Computed values

- H<sub>2</sub>Hf<sub>2</sub>Pd (I4/mmm, no. 139): DFT-PBEsol calculated bandgap energy 0.0 eV